1. YPdCu₂ (space group Fm-3m, #225): r²SCAN (remark: doubtful: the cell and its end members may not have kept one structure) ΔH_mix relative to PdCu (Pm-3m) and YCu (Pm-3m) -131.0 meV/atom